{"compound": "Co2 Ge1", "space_group": "Pnma", "method": "r2SCAN meta-GGA", "B0 [GPa]": 201}
{"compound": "Ga1 La3 Ni3", "space_group": "Cmcm", "method": "r2SCAN meta-GGA", "B0 [GPa]": 71}
{"compound": "Ga2AlN3", "space_group": "Imm2", "method": "r2SCAN+rVV10", "B0 [GPa]": 204}
{"compound": "VCl3·6H2O", "space_group": "R-3c", "method": "r2SCAN+rVV10", "B0 [GPa]": 27}